Simulation summary

Task: estimate the one-shot HSE06 on r2SCAN+rVV10 orbitals and geometries result for an unsupported (011) nanosheet comprising 8 cationic layers of m-Hf0.5Zr0.5O2 (P21/c) (hafnium and zirconium occupying alternate planes, 3 H2O added to each face of the 38 Å² cell) (remark: not checked against measurements; sensitive to the arrangement of H; the k-mesh can miss a band edge).
Answer: E_vac − E_CBM(bulk) at the surface with the higher vacuum level 1.24 eV and Eea relative to the bulk conduction-band edge (face with the lower vacuum energy) 1.20 eV

Task: estimate the r2SCAN+rVV10 result for an isolated slab with 6 metal-atom layers built from bulk P42/nmc HfO2 in the (110) orientation (Miller indices refer to a 3.6 × 3.6 × 5.2 Å cell, 1 O per 26 Å² cell on each surface replaced by 2 F each) (remark: not checked against measurements; it may have no barrier to the lower form; only metastable; the k-mesh can miss a band edge).
Answer: E_vac − E_CBM(bulk) at the surface with the higher vacuum level 3.53 eV and Eea relative to the bulk conduction-band edge (face with the lower vacuum energy) 3.40 eV

Task: estimate the r2SCAN+rVV10 result for a freestanding ZrO2 membrane with (001) faces and 6 cation layers, derived from the polar oIII polymorph (Pca2_1) (c as the polar axis, each termination takes up 2 NH3 per cell of area 27 Å², terminations named for their as-cleaved polarity) (remark: not checked against measurements; the lowest empty level may be a vacuum state; the film left that phase as it relaxed, and what it became depends on the search; sensitive to the arrangement of H; the k-mesh can miss a band edge).
Answer: Eea (positively polarised face) 0.44 eV, electron affinity χ of the negatively poled surface 1.64 eV and calculated electronic band gap (counting any surface states) 3.4 eV

Q: What does r2SCAN+rVV10 give for a free-standing (101) film of 6 cation layers cut from rutile (P42/mnm) TiO2 (2×1 cell, with 2 × (O replaced by NH) on each face per 50 Å² cell) (remark: not checked against measurements; sensitive to the arrangement of H; the k-mesh can miss a band edge)?
A: The bulk-referenced electron affinity (average of the two surfaces) is 4.39 eV.